{"compound": "BiCdNaSr", "space_group": "F4̄3m", "method": "vdW-DF2", "remark": "doubtful: the gap is so narrow that the bands may be crossed or inverted", "calculated VBM–CBM gap [eV]": 0.11}
{"compound": "MnPd₃", "space_group": "Pm3̄m", "system": "using the MnNi₃ cell parameters", "method": "r2SCAN", "lowest ω_opt(Γ) (< 0 if imaginary) [cm-1]": 239.1}
{"compound": "AgAlGaNi", "space_group": "F4̄3m", "method": "SevenNet-l3i5 (machine-learned potential)", "remark": "without LO-TO splitting", "highest phonon wavenumber at q = 0 (without LO–TO splitting) [cm-1]": 250}
{"compound": "CoSiTi", "space_group": "P6̄2m", "system": "uniaxially strained by -1.2% along [112̄0]", "method": "PBEsol", "cell volume per atom [Å^3/atom]": 12.5}
{"compound": "Cd₂Mg₂STe₃", "space_group": "Pmm2", "method": "PET-OMAD-S (machine-learned potential)", "lowest ω_opt(Γ) (< 0 if imaginary) [cm-1]": 31.41, "mean κ_lat (T = 300 K) [W m⁻¹ K⁻¹]": 3.662, "mean phonon thermal conductivity κph at 300 K, excluding phonon-isotope scattering [W m⁻¹ K⁻¹]": 3.729}
{"compound": "Ti2O", "space_group": "P42/mnm", "system": "on the lattice of Zr2O", "method": "HSE06", "calculated VBM–CBM gap [eV]": 0.00}
{"compound": "GaPSe₄", "space_group": "P4̄2c", "system": "at 1 GPa", "method": "HSE06+D3", "remark": "without LO-TO splitting", "highest phonon wavenumber at q = 0 (without LO–TO splitting) [cm-1]": 469}
{"compound": "Al₈FeRu₃", "space_group": "Immm", "method": "PBEsol", "remark": "doubtful: it relaxed to a cell whose proportions differ from the given one's by over 8%", "longitudinal sound speed in the polycrystalline material [km/s]": 7.534, "transverse elastic wave velocity in the polycrystal [km/s]": 4.544, "θD from elastic constants [K]": 629.5}
{"compound": "ordered Sc₀.₆In₀.₄N", "space_group": "I4/mmm", "method": "LDA", "cell volume per atom [Å^3/atom]": 11.4}
{"compound": "cobalt monosilicide (CoSi)", "space_group": "Immm", "system": "using the RuSi cell parameters", "method": "HSE06", "magnetic moment [μB per atom]": 0.69}
{"compound": "Al₂AsGaN₂", "space_group": "I4̄m2", "method": "PBEsol", "θD from elastic constants [K]": 489.8}
{"compound": "RhGa", "space_group": "Pm-3m", "system": "on the lattice of CoGa", "method": "LDA", "density of states within about 0.2 eV of the Fermi energy [states/eV per atom]": 0.282, "⟨vF⟩ [10⁵ m/s]": 5.887}
{"compound": "Mo₅Ta₃", "space_group": "Fmmm", "method": "PET-MAD-S 1.6 (machine-learned potential)", "GH [GPa]": 80.09, "Young's modulus E in the Hill approximation [GPa]": 208.3, "Poisson's ratio (Voigt–Reuss–Hill average)": 0.301, "longitudinal sound speed in the polycrystalline material [km/s]": 4.671, "transverse elastic wave velocity in the polycrystal [km/s]": 2.493, "θD from elastic constants [K]": 325.9}
{"compound": "Ta₂TiW₃", "space_group": "P4/mmm", "method": "EAM (force field)", "remark": "without LO-TO splitting", "highest phonon wavenumber at q = 0 (without LO–TO splitting) [cm-1]": 249}
{"compound": "BiPSTe₂", "space_group": "P2/m", "method": "r2SCAN+D3(BJ)", "cell volume per atom [Å^3/atom]": 28.2}
{"compound": "LaO₄Y", "space_group": "P1", "system": "biaxially strained by +1.5% in the (010) plane", "method": "PBEsol0", "calculated lowest direct bandgap [eV]": 5.545, "energy relative to the unstrained structure [meV per atom]": 3.760, "mean in-plane stress (negative in compression) [GPa]": 2.861}